{"compound": "SnS monolayer/IrO2 (110)", "method": "r2SCAN+rVV10 with HSE06 band edges", "remark": "the sheet didn't stay whole; this method failed a lab check: a barrier's change between two contacts, against spectra", "Schottky barrier to the conduction band [eV]": 1.096, "Schottky barrier to the valence band [eV]": 1.041}
{"compound": "PtSe2 (0001)/InGaSb2 (100) [zincblende (110)] contact", "method": "r2SCAN+rVV10 with HSE06 band edges", "remark": "this method failed a lab check: a barrier's change between two metals on one substrate", "Schottky barrier to the conduction band [eV]": 0.22, "Schottky barrier to the valence band [eV]": -0.11}
{"compound": "TiAl (001)/InN (10-10) contact", "method": "r2SCAN+rVV10 with HSE06 band edges", "remark": "this method failed a lab check: a barrier's change between two metals on one substrate", "Schottky barrier to the conduction band [eV]": -0.82, "Schottky barrier to the valence band [eV]": 1.50}
{"compound": "VSb2/In2AsP (001) interface", "method": "r2SCAN with HSE06 band edges", "remark": "this method failed its lab check", "Schottky barrier to the conduction band [eV]": 0.05, "Schottky barrier to the valence band [eV]": 0.71}
{"compound": "BN (0001) (layered boron nitride structure) covered by CuAu (101)", "method": "r2SCAN+rVV10 with HSE06 band edges", "Schottky barrier to the conduction band [eV]": 3.41}
{"compound": "Pb(001) on LaOCl(001) (matlockite structure)", "method": "r2SCAN+rVV10 with HSE06 band edges", "Schottky barrier to the conduction band [eV]": 1.48}
{"compound": "PdSi/4H-SiC (000-1) interface", "method": "r2SCAN with HSE06 band edges", "remark": "this method failed its lab check", "Schottky barrier to the conduction band [eV]": 1.81, "Schottky barrier to the valence band [eV]": 1.32}
{"compound": "ZrZn2/α-Ga2O3 (0001) interface", "method": "r2SCAN with HSE06 band edges", "remark": "this method failed its lab check", "Schottky barrier to the conduction band [eV]": 0.39, "Schottky barrier to the valence band [eV]": 4.23}
{"compound": "Sb/InAlAs2 (110) interface", "method": "r2SCAN with HSE06 band edges", "remark": "this method failed a lab check: a barrier's change between two contacts on one III–V crystal; this method failed a lab check: a barrier's change between two nitrides or other such compounds on Si or Ge", "Schottky barrier to the conduction band [eV]": 0.67, "Schottky barrier to the valence band [eV]": 0.69}
{"compound": "WSe2 monolayer/Mg (10-10)", "method": "r2SCAN+rVV10 with HSE06 band edges", "remark": "this method failed a lab check: a barrier's change between two contacts, against spectra", "Schottky barrier to the conduction band [eV]": 0.513, "Schottky barrier to the valence band [eV]": 1.236}
{"compound": "Ni/β-Ga2O3 (010) interface", "method": "r2SCAN with HSE06 band edges", "remark": "this method failed its lab check", "Schottky barrier to the conduction band [eV]": 1.23, "Schottky barrier to the valence band [eV]": 2.96, "lab value": "Ni on Ga2O3 (β): Schottky barrier for electrons = 1.07 eV (film, (-201) face, 298 K, Ni/Au contact on epitaxial layer, ideality factor 1.3, current-voltage)"}
{"compound": "Fe(110) on Ti-ended PbTiO3(100) (tetragonal perovskite structure)", "method": "r2SCAN+rVV10 with HSE06 band edges", "Schottky barrier to the conduction band [eV]": 0.54}
{"compound": "ZrGa2/diamond (110) interface", "method": "r2SCAN with HSE06 band edges", "remark": "this method failed its lab check", "Schottky barrier to the conduction band [eV]": 4.42, "Schottky barrier to the valence band [eV]": 0.88}
{"compound": "TaB (010)/GeAsSe (001) contact", "method": "r2SCAN+rVV10 with HSE06 band edges", "remark": "this method failed a lab check: a barrier's change between two metals on one substrate", "Schottky barrier to the conduction band [eV]": 1.22, "Schottky barrier to the valence band [eV]": 1.05}
{"compound": "TiIr on F-terminated diamond(110)", "method": "r2SCAN with HSE06 band edges", "remark": "this method failed its lab check", "Schottky barrier to the conduction band [eV]": 1.71, "Schottky barrier to the valence band [eV]": 3.59}
{"compound": "WS2 monolayer/NbSe2", "method": "r2SCAN+rVV10 with HSE06 band edges", "remark": "this method failed a lab check: a barrier's change between two contacts, against spectra", "Schottky barrier to the conduction band [eV]": 1.731, "Schottky barrier to the valence band [eV]": 0.336}
{"compound": "InSe monolayer/NbSe2", "method": "r2SCAN+rVV10 with HSE06 band edges", "remark": "this method failed a lab check: a barrier's change between two contacts, against spectra", "Schottky barrier to the conduction band [eV]": 1.529, "Schottky barrier to the valence band [eV]": 0.883}
{"compound": "YRh/Si (110) interface", "method": "r2SCAN with HSE06 band edges", "remark": "this method failed its lab check", "Schottky barrier to the conduction band [eV]": 0.55, "Schottky barrier to the valence band [eV]": 0.57}
{"compound": "MoSi2/Si (110) interface, with interfacial Zn", "method": "r2SCAN with HSE06 band edges", "remark": "this method failed its lab check", "Schottky barrier to the conduction band [eV]": 0.61, "Schottky barrier to the valence band [eV]": 0.51}
{"compound": "Y5Sn3/GaSb (001) interface", "method": "r2SCAN with HSE06 band edges", "remark": "this method failed its lab check", "Schottky barrier to the conduction band [eV]": 0.13, "Schottky barrier to the valence band [eV]": 0.41}
{"compound": "TaN (10-11) (P-62m)/tetragonal ZrO2 (100) contact", "method": "r2SCAN+rVV10 with HSE06 band edges", "remark": "this method failed a lab check: a barrier's change between two metals on one substrate", "Schottky barrier to the conduction band [eV]": 1.34, "Schottky barrier to the valence band [eV]": 4.35}
{"compound": "Ru(0001) on CaF2(110) (fluorite structure)", "method": "r2SCAN+rVV10 with HSE06 band edges", "Schottky barrier to the conduction band [eV]": 4.03}
{"compound": "TaC (100)/HfS2 (0001) contact", "method": "r2SCAN+rVV10 with HSE06 band edges", "remark": "this method failed a lab check: a barrier's change between two metals on one substrate", "Schottky barrier to the conduction band [eV]": 0.22, "Schottky barrier to the valence band [eV]": 1.63}
{"compound": "TaV2/ZnO (10-10) interface", "method": "r2SCAN with HSE06 band edges", "remark": "this method failed its lab check", "Schottky barrier to the conduction band [eV]": -0.19, "Schottky barrier to the valence band [eV]": 2.69}